Computed values

According to r²SCAN+U, CoLuO2 (R-3m) has a formation energy from the elements of -2.55 eV/atom. At the r²SCAN level, IrPb2SrO6 (P21/c) shows a Drude plasma frequency of 0.23 eV, a Fermi-surface rms average of vF of 1.21 ×10⁵ m/s, a minimum unscreened plasma frequency of 0.15 eV, an ωp,max of 0.30 eV and a ρ0λ along the best axis of 728 ×10⁻¹⁶ Ω m².